Simulation summary

KRbSnI6 (No. 7) was studied in r2SCAN meta-GGA, where its average distance from K to its 8 nearest neighbors equals 3.766 Å and its average distance from Rb to its 8 nearest neighbors equals 3.815 Å.